DFT results

Within DD-PBE0 on HSE06 geometries, an Y dopant on an Al site paired with a Zn dopant on an Al site in α-aluminum oxide in #167 (charge +2, spin 3/2, about C1 symmetry, nucleus: O with 3 Al at 1.91 to 2.13 Å, with the most spin) (remark: the ground state is unsure) is found to have an isotropic ¹⁷O HFCC of -18.9 MHz, a ¹⁷O dipolar hyperfine coupling T (A∥ = a_iso + 2T) of -40.3 MHz, a C_Q(¹⁷O) of -13.0 MHz and a spin-up minus spin-down electron count in the atom's Voronoi cell of 0.779 electrons.
Within r²SCAN-D4//ωB97X-D3(BJ), the gas-phase protolysis Ti(N(CH3)2)2Cl2 + CH3OH → Ti(N(CH3)2)2(CH3O)Cl + HCl (remark: the same calculation in ωB97M-V missed its lab check on activation energies; the saddle lies below the separated products) is found to have a singlet TS enthalpy relative to isolated reactants (T = 298 K) of 1.9 kJ mol⁻¹.
A Re dopant on an Al site in Al7BN8 in #8 (alloy with ordered site occupancy, 4b crystallographic site with 4 adjacent nitrogen atoms, 1.90 Å away on average) was studied in r2SCAN meta-GGA, where its Q_Bader(Re), q = +4 equals 2.40 e, its Q_Bader(Re), q = +3 equals 2.18 e, its Q_Bader(Re), q = +2 equals 1.93 e, its Q_Bader(Re), q = +1 equals 1.59 e and its Q_Bader(Re), q = -1 equals 0.77 e.
A C dopant on an O site in beta-gallium(III) oxide (threefold O site, two Ga_tet nearest neighbors, charge -1, 1 unpaired spin) was studied in HSE06 hybrid DFT, where its distance between C and its 2 nearest Ga neighbours equals 1.87 angstrom, its longitudinal force constant Φ_L(C–Ga) for the 2 Ga atoms nearest to C equals 17.2 eV/Å², its 3rd shortest C–Ga interatomic distance equals 1.90 angstrom and its k_stretch(C–Ga) for the 3rd nearest Ga equals 15.2 eV/Å².
Within DD-PBE0 on HSE06 geometries, a Ni dopant on a Si site in sinoite (disilicon dinitride oxide) (charge +1, spin 5/2, about C1 symmetry, nucleus: Si with 1 O at 1.61 Å and 3 N at 1.70 to 1.75 Å, 3.06 Å from the atom with the most spin) (remark: the isotropic part lacks core polarization) is found to have an isotropic hyperfine constant a(²⁹Si) of 4.60 MHz and an axial component b of the ²⁹Si hyperfine tensor (A∥ = a + 2b) of -0.25 MHz.
Within RPBE//r²SCAN+rVV10, the ligand transfer F* + BCl3 → Cl* + BFCl2, which hands Cl to a top Zn atom (originally bonded to 4 F and 1 O) on fluorinated hexagonal wurtzite (P6_3mc) ZnO(10-10) with 11.9 F/nm² (1.34 nm² supercell) (remark: not checked against measurements; the surface is metastable, as it has a lower form) is found to have a ΔE of the deepest bound state found vs. the separated reactants of -0.74 eV and a ΔE_r from the lowest-energy bound state found to the separated products of -0.21 eV.
An In atom (bonded to 6 O at 2.12 to 2.37 Å) in amorphous In-Zn oxide (In:Zn = 1:2) (defect-free, quenched sample 3) was studied in r2SCAN meta-GGA (remark: such values missed their lab check, which had only other elements; a learned potential made the glass), where its nuclear quadrupole interaction constant C_Q(¹¹⁵In) equals 184 MHz and its η_Q equals 0.56.
the aqueous Si(SiH3)3–Cl + H3O⁺ acid hydrolysis reaction (Si–Cl cleavage, cluster model of Si following a halogen etch) (no-adduct direct mechanism, +1 explicit H2O, 1 M etchant) was studied in LC-ωPBE-D3(BJ)/SMD//B3LYP-D4 (remark: this method missed its lab check; no saddle was found, so a constrained structure stands in for it; with so few waters the separated reactants lie too high, so the etchant seems too reactive), where its relative free energy of the TS (Si-O formation and Si-Cl cleavage, separated reactants = 0, 25 °C) equals 119.0 kJ mol⁻¹.